Calculated properties

Formula	Case	Method	Remark	Result
CH3NCH2 adsorbed on Ir(111)	-	rev-vdW-DF2	this method missed its lab check on binding energies	harmonic free energy of adsorption at 10 Pa (200 °C) -0.56 eV; harmonic free energy of adsorption at 10 Pa (300 °C) -0.27 eV; harmonic free energy of adsorption at 10 Pa (400 °C) 0.01 eV
electron-induced heterolysis TeCl(NCO) → TeCl⁺ + NCO⁻ in the gas phase	-	ωB97M-V//ωB97X-D3(BJ)	not checked against measurements	thermochemical threshold energy at 0 K 7.83 eV
interstitial H near the SiO2/Si0.5Ge0.5(001) interface, with Si0.5Ge0.5 strained to match Si	interface 1, 8.4 Å into the Si0.5Ge0.5, charge-dependent bonding: 1 Ge + 1 Si (q = +1), 1 Si (q = -1)	HSE06	one site in one model; shallow levels aren't counted	stable charge with the Fermi level at the VBM of Si0.5Ge0.5 1 e; stable charge with the Fermi level at the CBM of Si0.5Ge0.5 -1 e
amorphous Si2N2O slab bearing NH2 (1.7 nm⁻²), OH (3.4 nm⁻²) and NH (3.4 nm⁻²)	reaction N-H* + MoOCl4 → N-MoOCl3* + HCl, at a gas pressure of 10 Pa, in a 1.18 nm² simulation cell	transition-state theory on r2SCAN+rVV10	this method missed its lab check on sticking probabilities; a lower path may exist; its edge-sharing tetrahedra may be unusually reactive; one patch of a glass that a learned potential made; other bonds change too; the slab has a lower form; with estimated vibrations	log10 of the net rate per site in s⁻¹, ignoring competing reactions (150 °C) 0.4; log10 of the net rate per site in s⁻¹, ignoring competing reactions (250 °C) 0.0; log10 of the net rate per site in s⁻¹, ignoring competing reactions (350 °C) -0.2; log10 of the net rate per site in s⁻¹, ignoring competing reactions (450 °C) -0.4